DFT results

Ba<sub>5</sub>Ru<sub>2</sub>O<sub>9</sub>Cl<sub>2</sub> in P6<sub>3</sub>/mmc; r²SCAN; average electron effective mass: 3.70 m0
Ba3SrCl8 in I4/mmm; r²SCAN+rVV10; average electron effective mass: 0.85 m0
CuAu-ordered Ga<sub>2</sub>SbAs; r²SCAN+rVV10; average electron effective mass: 0.05 m0
BiCuPtS3 in P212121; r²SCAN; average electron effective mass: 0.53 m0
CaMn<sub>2</sub>O<sub>4</sub> in Fddd; r²SCAN+U; average electron effective mass: 1.20 m0
FrLuF<sub>4</sub> in C2/c; r²SCAN; average electron effective mass: 0.50 m0
C<sub>10</sub>H<sub>8</sub>N<sub>4</sub>O<sub>2</sub> in P-1; r²SCAN+rVV10; average electron effective mass: 8.60 m0
elpasolite K<sub>2</sub>NaCrF<sub>6</sub>; r²SCAN+U; average electron effective mass: 3.60 m0